According to r2SCAN+rVV10, the etch step CF4(g) → CF3 (on 1 Au) + F (on 3 Au) (CF4 breaking its C-F bond) on bare gold (111) facet (cell area 1.16 nm²) has a F-C separation at the saddle point (bond broken in the reaction) of 2.25 Å and a ν_imag of the transition state (lower bound) of 191 cm⁻¹.